DFT results

HSE gives Na2PbO3 (space group C2/c) a cell volume per atom of 12.7 Å³/atom.
r²SCAN gives Sr₂ZnUO₆ (space group P2₁/c) a bulk elastic modulus of 127 GPa.